Calculated properties

According to HSE06 on r2SCAN geometries, an O atom (bonded to 2 Ga and 1 Zn; 2.49 Å from the defect) at an O vacancy holding two H (charge +2; as one H on metal and a hydroxyl; the missing O was bonded to 3 Ga; nearest metals Ga at 1.6 Å, Ga at 2.1 Å, Ga at 2.7 Å, Ga at 2.9 Å and In at 3.4 Å) in a-InGaZnO4 model prepared by cooling at 3 K/ps (remark: such values missed their lab check; a learned potential made the glass; includes a lasting rearrangement of the glass) has a ¹⁷O quadrupolar coupling constant C_Q of -4.54 MHz.